Computed values

Crystal	Case	Method	Remark	Result
O vacancy with 2 N in place of 2 O beside it near the interface of orthorhombic HfO2(100) on amorphous SiO2	in o-HfO₂, 0.3 Å away from interface 1	HISS	one site in one model; a metastable level in HSE06; includes a wider rearrangement of the stack; the same calculation in HSE06 missed its lab check	transition level above valence band of orthorhombic HfO2 (+3/+2) 2.46 eV
interstitial hydrogen close to the interface of o-HfO₂(100) with amorphous Al₂O₃	depth of 3.5 Å in amorphous Al₂O₃ from interface 1, 1 O neighbor(s) in charge state +1, 2 Al neighbor(s) in charge state -1	TASK	one site in one model; a metastable level in HSE06; the same calculation in HSE06 missed its lab check	transition level above valence band of orthorhombic HfO2 (0/-1) 1.67 eV